Calculated properties

Task: estimate the r²SCAN result for orthorhombic TmPtSi(001) (Pnma, #62) (top layer PtSi, then Tm).
Answer: outer atoms move out from slab middle (Si) -0.03 Å and outer atoms move out from slab middle (Pt) -0.30 Å

Task: estimate the r²SCAN result for triclinic Mg4TiN4(001) (P-1, #2) (top layer half a layer of Mg, then N).
Answer: outer atoms move out from slab middle (Mg) 0.01 Å

Task: estimate the r2SCAN+rVV10 result for triclinic stannous sulfate(001) (P-1, #2) (top layer O, then Sn).
Answer: outer atoms move out from slab middle (O) -0.04 Å

Q: What does r²SCAN give for tetragonal protactinium(100) (I4/mmm, #139) (top layer Pa, then Pa)?
A: The outer atoms move out from slab middle (Pa) is -0.19 Å.

Q: What does r2SCAN+U give for monoclinic Ba2Ti6O13(100) (C2/m, #12) (top layer half a layer of O, then Ba)?
A: The outer atoms move out from slab middle (O) is -0.15 Å.

Task: estimate the r²SCAN result for orthorhombic calcium orthostannate(010) (Pbam, #55) (top layer O, then Ca).
Answer: outer atoms move out from slab middle (O) -0.09 Å

Task: estimate the r²SCAN result for orthorhombic Nd2Ni2Al(001) (Immm, #71) (top layer Nd, then Ni2Al).
Answer: outer atoms move out from slab middle (Nd) -0.13 Å

Task: estimate the r²SCAN result for tetragonal Sr3AlHO4(100) (I4/mcm, #140) (top layer Sr, then 2 O).
Answer: outer atoms move out from slab middle (Sr) 0.07 Å

Q: What does r²SCAN give for cubic perovskite CsHgF3(110) (top layer half a layer of F, then CsHgF)?
A: The outer atoms move out from slab middle (F) is -0.38 Å.

Q: What does r²SCAN give for tetragonal YNb2Al4(100) (I4/mmm, #139) (top layer 2 Al, then YNb2)?
A: The outer atoms move out from slab middle (Al) is -0.05 Å.

Q: What does r2SCAN+rVV10 give for orthorhombic Ag2HgSnTe2Se2(010) (Fmm2, #42) (top layer half a layer of Ag2Te2, then HgSnSe2)?
A: The outer atoms move out from slab middle (Te) is 0.27 Å and the outer atoms move out from slab middle (Ag) is -1.11 Å.

Task: estimate the r²SCAN result for the (001) surface of Ba15SrCa4 (P4/mmm) (ending in half a plane of BaSr over 2 Ba).
Answer: outer atoms move out from slab middle (Ba) -0.11 Å and outer atoms move out from slab middle (Sr) -0.35 Å

Q: What does r²SCAN give for olivine-type Mg2SiS4(100) (Pnma, #62) (top layer Mg, then 2 S)?
A: The outer atoms move out from slab middle (Mg) is -1.46 Å.

Q: What does r²SCAN give for the (100) surface of AgVOF4 (P21/c) (ending in F over AgO)?
A: The outer atoms move out from slab middle (F) is -0.03 Å.

Q: What does r²SCAN give for the (20-1) surface of Ca2FeN2 (C2/m) (ending in Ca over CaN2)?
A: The outer atoms move out from slab middle (Ca) is 0.06 Å.

Q: What does r²SCAN give for tetragonal CaNi2As2(001) (I4/mmm, #139) (top layer half a layer of Ca, then As)?
A: The outer atoms move out from slab middle (Ca) is -0.34 Å.

Task: estimate the r2SCAN+rVV10 result for the (110) surface of Ba3GaSb3 (Pnma) (ending in Ba over Sb, Ba (out of BaSb), Sb (out of BaSb), Ga, Ba, Sb, Ba, Sb, Ba, Sb and Ga).
Answer: outer atoms move out from slab middle (Ba) -0.33 Å

Q: What does r²SCAN give for cubic Laves phase LuAl2(110) (top layer half a layer of Al, then LuAl)?
A: The outer atoms move out from slab middle (Al) is -0.15 Å.

Q: What does r²SCAN give for tetragonal MnCo2Al3(103) (P4/mmm, #123) (top layer MnCo2Al3, then MnCo2Al3)?
A: The outer atoms move out from slab middle (Co) is -0.05 Å and the outer atoms move out from slab middle (Mn) is 0.10 Å.

Q: What does r2SCAN+rVV10 give for monoclinic TcSbO2F8(010) (P21/c, #14) (top layer half a layer of O2F2, then Tc, 2 F, F, 2 F, SbOF2, SbOF2, 2 F, F, 2 F, Tc, O2F2 and Tc)?
A: The outer atoms move out from slab middle (F) is 0.02 Å and the outer atoms move out from slab middle (O) is -0.31 Å.

Task: estimate the r2SCAN+rVV10 result for monoclinic In3SbS6(001) (P21/m, #11) (top layer S, then In, S and In).
Answer: outer atoms move out from slab middle (S) -0.24 Å

Q: What does r²SCAN give for the (101) surface of Sr3In2O6 (I4/mmm) (ending in InO over O)?
A: The outer atoms move out from slab middle (In) is -0.23 Å and the outer atoms move out from slab middle (O) is -0.01 Å.

Task: estimate the r²SCAN result for orthorhombic strontium digermanide(001) (Pnma, #62) (top layer Sr, then 2 Ge).
Answer: outer atoms move out from slab middle (Sr) -0.29 Å

Task: estimate the r²SCAN result for β-Au2Al(100) (top layer 2 Au, then Au, 2 Au and 2 Al).
Answer: outer atoms move out from slab middle (Au) 0.18 Å

Task: estimate the r2SCAN+rVV10 result for monoclinic bismuth selenide(10-1) (P21/m, #11) (top layer Se, then Se and Bi).
Answer: outer atoms move out from slab middle (Se) 0.02 Å

Task: estimate the r²SCAN result for a (110) slab of orthorhombic CaB3O5(OH) (Pna21, #33) (top layer H, then O and H).
Answer: outer atoms move out from slab middle (H) 0.00 Å

Q: What does r²SCAN give for tetragonal Sr3Lu2O6(103) (I4/mmm, #139) (top layer Sr, then 2 O)?
A: The outer atoms move out from slab middle (Sr) is -0.29 Å.

Task: estimate the r²SCAN result for orthorhombic BaLaCuS3(100) (Pnma, #62) (top layer Ba, then S, LaS, Cu and S).
Answer: outer atoms move out from slab middle (Ba) -0.51 Å

Q: What does r²SCAN give for cubic Ba2ZrTiO6(210) (Fm-3m, #225) (top layer half a layer of Ba2O2, then ZrTiO4)?
A: The outer atoms move out from slab middle (O) is -0.17 Å and the outer atoms move out from slab middle (Ba) is 0.04 Å.

Q: What does r²SCAN give for tetragonal Cd2OSe(101) (I-42d, #122) (top layer half a layer of Cd, then Se)?
A: The outer atoms move out from slab middle (Cd) is -0.66 Å.

Task: estimate the r2SCAN+U result for monoclinic VP2O7(100) (P21, #4) (top layer O, then O).
Answer: outer atoms move out from slab middle (O) 0.12 Å

Task: estimate the r²SCAN result for alpha-Ca3Al2N4(010) (top layer N, then CaAl).
Answer: outer atoms move out from slab middle (N) -0.40 Å